thermal ALD of Mo on Mo(110) from Mo(PhEt)2, then HCOOH, doses: 10 Pa for 2 s then 100 Pa for 10 s, with 5 s purges, PhEt: ethylbenzene
functional: a mean-field microkinetic model on optB88-vdW//rev-vdW-DF2 (worse than guessing on published processes)
remark: this model missed its lab check; the model has no sink for the precursor's carbon, so any that stays limits growth; saturation is unsure, as dense layers rebuild the surface; no growth of Mo, with solid C favoured; that may be false, as this functional puts deposition too far uphill
net growth per cycle of molybdenum at a deposition temperature of 300 °C: 0.00 atoms/nm²